DFT results

We ran r²SCAN+rVV10 on a surface O atom (bonded to 3 Ti, and to Mo of the adsorbate; 0.1 Å above the adsorbate-free surface's top heavy atom) beside reacted Mo(NMe2)4 (turned into C8H27MoN4 (with H3 from the slab, on O)) on O-terminated TiN(111) (1 ML of O on the sites of the next N layer, with H on one third of the O atoms) (θ = 1.08 nm⁻²) (remark: an idealized termination; other products may be lower) and found that its shortest O–Ti bond length is 2.09 Å, its maximum O–Ti bond length is 2.15 Å and its bond length between surface O and adsorbate Mo is 2.15 Å.